Within PET-OMat-S (machine-learned potential), NbRh2Al (space group P4/mmm) is found to have an elastic stiffness constant C44 of 112.2 GPa, a ν_H of 0.291, a longitudinal acoustic velocity (polycrystalline average) of 6.068 km s⁻¹, a polycrystalline transverse sound velocity of 3.293 km s⁻¹ and an elastic Debye temperature θ_D of 446.0 K.